| Compound | Functional | Remark | ΔE_rxn (species adsorbed separately) [eV] |
|---|---|---|---|
| elementary step MoNF4* → MoNF3* + F* on β-Mo2N(001) (Mo/N termination) | r2SCAN+rVV10//rev-vdW-DF2 | this method puts whole depositions too far uphill | -0.60 |